| formula | case | method | remark | result |
|---|---|---|---|---|
| zircon (ZrSiO₄) | Vac_O-Vac_Si complex, -1 charge state, S = 1/2, symmetry close to C1 | DD-PBE0 on HSE06 geometries | this charge is never the stable one | integrated spin density summed over all O sites 1.00 electrons; integrated spin density summed over all Si sites 0.01 electrons; integrated spin density summed over all Zr sites -0.01 electrons |
| tetragonal rutile SnO₂ | Zn_Sn, charge +2, spin 2, approx. C2v | r2SCAN on HSE06 geometries | a lower, rearranged state exists | integrated spin density summed over all O sites 4.04 electrons; integrated spin density summed over all Sn sites -0.08 electrons; integrated spin density summed over all Zn sites 0.04 electrons |